PBEsol on r2SCAN+rVV10 geometries gives a free-standing (101) film of 6 cation layers cut from anatase (I41/amd) TiO2 (2×1 cell, bare, doped with 1 Al for Ti and 1 F for O per 39 Å² cell, dopants in the middle layers) (remark: not checked against measurements) a solution energy (taking up corundum and HF and giving off rutile TiO2 and H2O) of -0.225 eV per Al and a size of the change in the vacuum-level discontinuity caused by doping of 0.08 eV.